{"compound": "NaCa2IO6", "space_group": "P21/c", "method": "r2SCAN+rVV10", "density [g cm⁻³]": 4.33, "energy relative to competing phases [meV atom⁻¹]": -38, "cohesive energy per atom [eV/atom]": 4.46}
{"compound": "Pb3Rh2", "space_group": "R-3c", "method": "r2SCAN", "density [g cm⁻³]": 11.56, "energy relative to competing phases [meV atom⁻¹]": 32, "cohesive energy per atom [eV/atom]": 3.97, "density of states at the Fermi level [per eV per atom]": 0.61}
{"compound": "NiSn2", "space_group": "Fm-3m", "method": "r2SCAN", "density [g cm⁻³]": 8.17, "energy relative to competing phases [meV atom⁻¹]": 11, "cohesive energy per atom [eV/atom]": 3.85, "density of states at the Fermi level [per eV per atom]": 0.37}
{"compound": "h-Al2Ti", "experiment": "Al2Ti (I41/amd): density 3.512 g/cm³ (X-ray density)", "method": "r2SCAN", "density [g cm⁻³]": 3.59, "energy relative to competing phases [meV atom⁻¹]": -17, "cohesive energy per atom [eV/atom]": 4.42, "density of states at the Fermi level [per eV per atom]": 0.36}
{"compound": "Y3GaN2", "space_group": "P63/mmc", "method": "r2SCAN", "density [g cm⁻³]": 5.59, "energy relative to competing phases [meV atom⁻¹]": 117, "cohesive energy per atom [eV/atom]": 5.57, "density of states at the Fermi level [per eV per atom]": 0.33}
{"compound": "Ba2O5Se", "space_group": "Fmm2", "method": "r2SCAN", "density [g cm⁻³]": 5.14, "cohesive energy per atom [eV/atom]": 4.67}
{"compound": "Li8Mn5O10", "space_group": "P1", "method": "r2SCAN+U", "density [g cm⁻³]": 3.66, "energy relative to competing phases [meV atom⁻¹]": 42}
{"compound": "CuSb3Ti2", "space_group": "P-4m2", "method": "r2SCAN", "density [g cm⁻³]": 7.35, "energy relative to competing phases [meV atom⁻¹]": 71, "cohesive energy per atom [eV/atom]": 3.81, "density of states at the Fermi level [per eV per atom]": 0.61}